Simulation summary

amorphous InGaZnO4 of low density (5.24 g/cm³), nearest metal to an H on metal at an O vacancy holding one H (charge +1) by r2SCAN ΔSCF (remark: not checked against measurements; a learned potential made the glass; without the cell's charged background, about 0.2 eV higher per unit of positive charge; some sites aren't minima in HSE06; some sites include a lasting rearrangement of the glass) => core-level Ga 2p binding-energy shift (relative to its element's mean in the defect-free film, mean over 13 sites where that is Ga) 0.19 eV, core-level Ga 2p binding-energy shift (relative to its element's mean in the defect-free film, lowest of 13 sites where that is Ga) -0.32 eV, core-level Ga 2p binding-energy shift (relative to its element's mean in the defect-free film, highest of 13 sites where that is Ga) 0.59 eV, core-level Zn 2p binding-energy shift (relative to its element's mean in the defect-free film, mean over 7 sites where that is Zn) 0.32 eV, core-level Zn 2p binding-energy shift (relative to its element's mean in the defect-free film, lowest of 7 sites where that is Zn) 0.00 eV, core-level Zn 2p binding-energy shift (relative to its element's mean in the defect-free film, highest of 7 sites where that is Zn) 0.87 eV